Relaxed structures from a DFT study of the aqueous cleavage of the Ti-N bond of Ti(NH2)3-NHTi(NH2)3 (a cluster model of a nitrogen-rich nitride of Ti) by HCl; 3 further explicit waters, its parts already together

They can include metastable forms and fragments. Learned potentials proposed many of the starting structures.

The products' complex (1 Cl, 20 H, 7 N, 3 O and 2 Ti atoms, singlet), relaxed in B3LYP-D4 in a continuum of water:
33
pbc="F F F"
N -0.449 -1.177 -1.941
Ti 0.443 0.715 -2.618
N 0.884 2.881 -2.482
N 2.271 0.181 -2.377
N -1.517 1.425 -1.768
Ti -0.863 -0.039 1.786
N 0.939 -0.096 3.47
N 0.624 -2.026 1.221
N -1.725 -1.599 3.141
Cl 0.923 1.198 0.497
O -1.856 -0.457 0.419
O -1.638 1.267 2.584
O 0.19 0.604 -4.251
H -0.922 -1.064 -1.019
H -1.159 -1.51 -2.599
H 1.735 3.112 -3
H 0.143 3.487 -2.845
H 2.743 0.155 -1.473
H 2.921 -0.101 -3.112
H -1.547 2.407 -1.488
H 0.911 -0.876 4.13
H 1.851 -0.131 3.01
H -1.455 -1.474 4.12
H 0.126 -2.747 0.694
H -2.747 -1.559 3.114
H -1.462 -2.552 2.88
H 1.079 -2.496 2.005
H -1.753 0.863 -0.928
H 1.046 3.155 -1.509
H 0.927 0.761 4.028
H -2.274 1.293 -2.442
H 1.367 -1.679 0.612
H 0.245 -1.921 -1.858

The products' complex (1 Cl, 20 H, 7 N, 3 O and 2 Ti atoms, singlet), relaxed in B3LYP-D4 in a continuum of water:
33
pbc="F F F"
N -0.767 -3.104 0.223
Ti 1.357 -2.676 -0.169
N 0.958 -2.477 -2.035
N 1.121 -1.817 1.857
N 2.876 -1.124 -0.231
Ti -0.547 1.232 0.094
N -2.809 2.222 0.549
N 0.05 3.16 1.072
N -1.058 2.834 -1.765
Cl -1.923 -0.314 -1.348
O -0.619 0.356 1.582
O 1.023 0.944 -0.566
O 2.169 -4.11 0.005
H -1.308 -2.291 -0.108
H -1.076 -3.902 -0.338
H 1.217 -3.107 -2.794
H 0.488 -0.98 1.813
H 1.998 -1.515 2.289
H 0.697 -2.479 2.512
H 3.487 -1.208 -1.045
H -3.178 1.897 1.445
H -3.455 1.891 -0.171
H -1.386 3.763 -1.49
H 0.287 3.896 0.403
H -1.787 2.423 -2.351
H -0.243 2.974 -2.366
H 0.88 3.014 1.651
H 2.31 -0.248 -0.345
H -1.05 -3.289 1.189
H -2.871 3.243 0.557
H 3.475 -1.018 0.59
H -0.673 3.541 1.687
H 0.358 -1.732 -2.396

The reactants' complex (1 Cl, 20 H, 7 N, 3 O and 2 Ti atoms, singlet), relaxed in B3LYP-D4 in a continuum of water:
33
pbc="F F F"
N -0.02 2.453 -1.524
Ti 0.862 2.268 0.499
N 1.305 1.219 2.39
N -0.539 3.32 1.294
N 1.047 0.241 -0.197
Ti -0.684 -0.951 0.054
N 0.75 -2.688 0.189
N -2.121 -2.648 -0.193
N -0.415 -1.34 -2.325
Cl 3.425 -1.32 1.716
O -1.934 0.321 -0.631
O -0.851 -0.806 1.713
O 2.226 3.208 0.333
H -0.84 1.831 -1.516
H -0.343 3.398 -1.738
H 0.504 0.604 2.575
H 1.412 1.849 3.187
H -0.482 4.297 1.581
H -1.476 2.967 1.501
H 1.829 -0.195 0.31
H 1.053 -3.074 -0.708
H 0.363 -3.47 0.724
H 0.391 -1.901 -2.612
H -1.893 -3.295 -0.953
H -0.307 -0.432 -2.783
H -1.234 -1.775 -2.758
H -2.192 -3.21 0.658
H 1.335 0.229 -1.179
H 0.585 2.155 -2.293
H 1.604 -2.39 0.687
H -2.426 0.823 0.035
H -3.061 -2.293 -0.387
H 2.13 0.603 2.352

A reactant or product on its own (1 Cl, 6 H, 3 N and 1 Ti atoms, singlet), relaxed in B3LYP-D4 in a continuum of water:
11
pbc="F F F"
N -1.108 0.058 1.565
Ti -0.281 -0.54 0.21
N 1.543 -0.756 0.711
N -0.362 1.044 -1.245
Cl -1.25 -2.428 -0.756
H 0.16 0.827 -2.101
H -1.636 0.357 2.385
H 2.022 -0.564 1.59
H 2.204 -1.17 0.047
H 0.03 1.916 -0.874
H -1.324 1.257 -1.53
